Calculated properties

the gas-phase reaction Te(nPr)2 → TeH(nPr) + propene | CCSD(T)//PBE0-D3(BJ) (remark: not checked against measurements) | reaction enthalpy at 298 K 88.3 kJ/mol
gas-phase reaction Rh(allyl)(chd) + NH3 → Rh(NH2)(chd) + propene, chd: 1,3-cyclohexadiene | CCSD(T)//PBE0-D3(BJ) (remark: not checked against measurements) | reaction enthalpy at 298 K 76.0 kJ/mol
gas-phase reaction Zn(C2H5)(acac) → Zn(C2H5) + acac, acac: acetylacetonate | ωB97M(2)//PBE0-D3(BJ) (remark: not checked against measurements) | reaction enthalpy at 298 K 412.3 kJ/mol
gas-phase reaction Sn(hmds)2 + HF → SnF(hmds) + SiMe3(NHSiMe3), hmds: bis(trimethylsilyl)amido | ωB97M(2)//PBE0-D3(BJ) (remark: not checked against measurements) | reaction enthalpy at 298 K -78.4 kJ/mol
the gas-phase reaction SiH3OCH(CH3)2 → CH3CHCH2 + SiH3OH | ωB97M(2)//PBE0-D3(BJ) (remark: not checked against measurements) | reaction enthalpy at 298 K 63.6 kJ/mol
gas-phase reaction CH3CHNCH3 → CH3CHNCH2 + H | ωB97M(2)//PBE0-D3(BJ) (remark: not checked against measurements) | reaction enthalpy at 298 K 375.5 kJ/mol
vapor-phase conversion of Ni(CH2CHCH2)2 and Al(CH3)3 into Ni(CH2CHCH2)(CH3) and Al(CH2CHCH2)(CH3)2 by exchange of ligands | r²SCAN-D4//ωB97X-D3(BJ) (remark: not checked against measurements) | reaction enthalpy at 298 K 147.7 kJ/mol
the gas-phase reaction CH2CCHCCH → CH2CCCCH + H | PBE0-D3(BJ) | reaction enthalpy at 298 K 326.5 kJ/mol | reaction entropy at 298 K and 1 bar 113 J/(mol K)